{"formula": "diffusion of the interstitial Cu along the (0001) twin boundary in WC-type TaN", "xc": "DFT (PBEsol)", "remark": "not checked against measurements", "segregation energy from the same defect in bulk TaN (negative if bound) [eV]": -0.05}